DFT-r2SCAN predicts that NaHP2O6 [C2, No. 5] has a net magnetic moment μ of 0.00 μB per atom.